First-principles data

Crystal & Symmetry & System & Theory & Remark & Calculated band gap [eV] \\
\hline
Fe$_{4}$Pt$_{4}$Ni & I4/mmm, tetragonal & (100) surface, 16.1 Å film & HISS & - & 0.00 \\
CaSn$_{2}$Te$_{3}$ & P$\bar{3}$m1, trigonal & (11$\bar{2}$0) surface, 11.1 Å film & HISS & - & 0.85 \\
Tl$_{2}$AlF$_{5}$ & I4mm, tetragonal & - & r2SCAN+rVV10 & - & 4.59 \\
Ca2ScO3 & - & (001) film, about 10 Å thick ({110} on the underlying cubic axes) & HSE06 & - & 0.00 \\
Ta$_{2}$TiNb$_{3}$W$_{8}$Cr$_{2}$ & Pm, monoclinic & - & r2SCAN & - & 0.00 \\
ordered Ba$_{0.5}$Sr$_{0.5}$ & - & film, in (10$\bar{1}$0) orientation,, about 11 Å thick, with Cs for the outermost Ba & HSEsol & - & 0.00 \\
Ti3Ru & Fm-3m & - & r2SCAN+SOC & - & 0.00 \\
Sc$_{2}$PAsO$_{8}$ & Cmmm, orthorhombic & - & LDA & - & 0.80 \\
HfZr$_{3}$NbN$_{5}$ & I4mm, tetragonal & - & r2SCAN+D3(BJ) & - & 0.00 \\
Gd2Si2O7 & P21/c & (010) surface, 16.5 Å film & PBEsol & - & 2.80 \\
Ga2SiSe & I-42d & (110) surface, 10.0 Å film & HSE06 & - & 1.32 \\
RbScS$_{2}$ & R$\bar{3}$m, rhombohedral & (11$\bar{2}$0) surface, 5.7 Å film & PBEsol & - & 1.43 \\
LaAlGe$_{2}$ & P$\bar{3}$m1, trigonal & - & PBEsol & - & 0.00 \\
ZrAuGa & - & film, in (11$\bar{2}$0) orientation,, about 9 Å thick & HSEsol & - & 0.00 \\
Sc$_{2}$InN & - & film, in (10$\bar{1}$0) orientation,, about 14 Å thick (on the ordered crystal's own axes), with Al for the outermost In & HISS & - & 0.00 \\
Ag$_{5}$Cu & P4/mmm, tetragonal & (110) surface, 6.0 Å film & HISS & - & 0.00 \\
AuCu$_{3}$Al$_{2}$ & I4$_{1}$/amd, tetragonal & (001) surface, 17.2 Å film & HSE06 & - & 0.00 \\
TiNb$_{2}$Mo$_{6}$ & P$\bar{1}$, triclinic & (001) surface, 15.1 Å film & PBEsol+DMFT & - & 0.00 \\
SrAg$_{2}$Te$_{2}$ & P$\bar{3}$m1, trigonal & (10$\bar{1}$1) surface, 3.5 Å film & HISS & - & 2.09 \\
zirconium dioxide (ZrO$_{2}$) & - & film, in (001) orientation,, about 8 Å thick, with S for the outermost O & LDA & - & 1.37 \\
BaPtZn3 & Cmc21 & (010) surface, 12.0 Å film & HISS & - & 0.00 \\
SnSi$_{8}$C & Cm, monoclinic & (010) surface, 5.6 Å film & HISS & doubtful: the run may have ended in a false, metastable or unconverged electronic or spin state & 0.00 \\
ordered Hg$_{0.4}$Zn$_{0.6}$Se$_{0.8}$Te$_{0.2}$ & Imm2, orthorhombic & (010) surface, 6.3 Å film & r2SCAN & - & 0.86 \\
PtSSe & P$\bar{3}$m1, trigonal & - & r2SCAN & doubtful: the gap is so narrow that the bands may be crossed or inverted & 0.09 \\